| formula | symmetry | system | experimental value | method | remark | result |
|---|---|---|---|---|---|---|
| Na3Cl2Br(11-20) | P-6m2 | 8.0 Å thick | - | HSE | - | IP 7.47 eV |
| Sc2YN3 | P-3m1 | - | - | GGA-PBE | - | lattice parameter along the a axis 3.290 angstrom; length of lattice vector c 8.053 angstrom; mass per unit volume 4.857 g/cm3; average distance from each atom to its closest neighbor 2.311 angstrom; minimum interatomic distance 2.294 angstrom |
| TiTaO4 | I41md | (110) surface, 4.8 Å film | - | r²SCAN | - | maximum atom-resolved spin moment 0.591 μB |
| copper indium disulfide(11-20) | P6_3/mmc | 9.8 Å thick | - | DFT-LDA | doubtful: it includes the strain energy of another functional's geometry | surface energy per unit area 0.57 J m-2 |
| ordered Hg0.5Zn0.5S | P3m1 | - | - | PBE+D3(BJ) | - | computed largest spacing between adjacent energy levels near the Fermi level 0.482 eV; computed energy of the lowest unoccupied state relative to the highest occupied state 0.482 eV |
| TaW | Cmmm | (100) surface, 6.4 Å film | - | GGA-PBEsol | - | density of states within about 0.2 eV of the Fermi energy 1.572 states/eV per atom |
| TaMoS4 | P-6m2 | Sb substituting for S (next to 3 Ta), 1 in 16 | - | optB86b-vdW | doubtful: it includes the strain energy of another functional's geometry | energy of substitution 2.43 eV |
| SnSi2Ge3(010) | Imm2 | 6.0 Å thick hydrogen-passivated film | - | DFT-LDA | - | IP 4.37 eV |
| ZnCu | R-3m | - | ZnCu (β′, Pm-3m): formation enthalpy -23.45 kJ/mol (298 K) | GGA-PBEsol | - | E_f -0.07 eV per atom |
| LiBiI4 | Imma | - | - | PET-MAD-S 1.6+D3(BJ) (machine-learned potential) | - | Hill shear modulus 8.18 GPa; modulus of elasticity (Hill average) 20.66 GPa; highest phonon frequency at q = 0 for the cell used in the calculation 237.2 cm⁻¹; ν_H 0.262; longitudinal acoustic velocity (polycrystalline average) 2.167 km s⁻¹; isotropic aggregate V_S 1.230 km s⁻¹ |
| InY2(10-10) | P6_3/mmc | 13.8 Å thick | - | GGA-PBE | - | electron work function 3.00 eV |
| AuCsI2Cl | I4/mmm | - | - | MACE-MPA-0 (machine-learned potential) | doubtful: the cell and its end members may not have kept one structure | energy relative to the composition-weighted average of CsAuCl3 and CsAuI3 in their I4/mmm forms 1.642 meV per atom |